Computed values

Y2SbTe5 (Amm2) was studied in PBEsol, where its calculated band gap equals 0.0 eV.
CdCsErTe3 (Cmcm) was studied in r²SCAN, where its energy of formation equals -1.3 eV/atom.
potassium hexafluoroplumbate (P-3m1) was studied in HSE06, where its calculated band gap equals 5.5 eV.
AlLa7 (P-6m2) was studied in r²SCAN, where its net moment equals 0.0 μB/atom.
Hf4SiZn (P4/mcc) was studied in LDA, where its energy of formation equals -0.5 eV/atom.
Au4Hg2Tl (R-3m) was studied in PBEsol, quasi-harmonic to first order, where its mean linear thermal expansion at 300 K by PBEsol equals 23.1 10⁻⁶/K and its mean Grüneisen parameter at 300 K by PBEsol equals 2.88.
Within a fit to the RPA's screening (on r2SCAN's bands), Rb2H2TeSe (Pmc21) is found to have an inverse range of the screening of 1.14 Å⁻¹.
Within r²SCAN, Ca3GeS2Se2 (Cm) is found to have a volume of 25 Å³/atom.
Within at 0 K, r2SCAN+rVV10, Br3I3Na (P1) is found to have a largest clamped Pockels coefficient r of 14.77 pm/V, a clamped n³r in the best direction of 140.5 pm/V and a largest clamped n³r over the permittivity along the field of 23.75 pm/V.
Within r²SCAN, Ba2O6PdZr (Fm-3m) is found to have an energy of formation of -2.6 eV/atom.
PdPtZn2 (P4/mmm) was studied in phonons alone in r2SCAN, at 300 K, where its mean free path of electrons at 300 K in r2SCAN equals 34.8 nm.
Within HSE06, AcCClN2 (P21/m) is found to have a calculated band gap of 5.0 eV.
C4CaCuSc2 (Immm) was studied in PBE, where its density equals 3.97 g/cm³, its energy above competing phases equals 154 meV/atom, its cohesive energy equals 5.77 eV/atom and its states at Fermi level equals 0.41 per eV per atom.
Ag2BeGeTe4 (I-4) was studied in r2SCAN+rVV10, where its hole mass in the heaviest direction equals 0.52 mₑ, its holes' distance to the next band at their edge equals 0.19 eV, its electrons' least distance to the next band, among the states near their edge equals 1.92 eV, its holes' least distance to the next band, among the states near their edge equals 0.11 eV and its greatest mass of either carrier in any direction equals 0.52 mₑ.
Within r²SCAN, zinc chloride (Pna21) is found to have a net moment of 0.0 μB/atom.
Within r²SCAN, AlCLuO (P63mc) (temperature: 300) is found to have a lattice thermal conductivity in its best direction at 300 K by the Boltzmann equation in r2SCAN of 23.19 W/(m K), a lattice thermal conductivity in its worst direction at 300 K by the Boltzmann equation in r2SCAN of 18.91 W/(m K), a ratio of the best direction's lattice thermal conductivity to the worst's at 300 K by the Boltzmann equation in r2SCAN of 1.23, a mean lattice thermal conductivity with one isotope of each element at 300 K by the Boltzmann equation in r2SCAN of 21.79 W/(m K), a mean width of the phonons, as a share of their frequency, at 300 K by the Boltzmann equation in r2SCAN of 1.1 % and a share of the lattice thermal conductivity that is tunnelling between modes at 300 K by the Boltzmann equation in r2SCAN of 0.0 %.
Within r²SCAN, BaTl2Ga2 (I4/mmm) is found to have an energy of formation of -0.4 eV/atom.
SnClF (Pnma) (gap: HSE06, wavelength: 532, thickness: 500) was studied in PBE with spin-orbit coupling, by independent particles and with the shift to HSE06's gap, at long wavelengths, where its long-wave refractive index by independent particles with spin-orbit coupling equals 2.04 and its long-wave birefringence by independent particles with spin-orbit coupling equals 0.101.
BGaMo (I41/amd) was studied in r²SCAN, where its shear modulus equals 129.7 GPa and its Young's modulus equals 327 GPa.
YSn3As4 (I4/mmm) was studied in r²SCAN, where its density equals 6.35 g/cm³, its cohesive energy equals 3.58 eV/atom and its states at Fermi level equals 0.331 per eV per atom.
Ca3H2Sn (Cmcm) was studied in r²SCAN, where its calculated Kane energy of the transition across the least direct gap equals 0.00 eV and its calculated height of the onset of absorption above the band gap equals 0.68 eV.
Within HSE06, InO6SbTi (P42nm) is found to have an energy of formation of -2.1 eV/atom.
Se3SiTl2 (P-1) was studied in r2SCAN+rVV10, where its calculated least direct gap equals 1.89 eV.
Within r2SCAN+rVV10, pyrite-type ZnSe2 (Pa-3) is found to have a net moment of 0.0 μB/atom.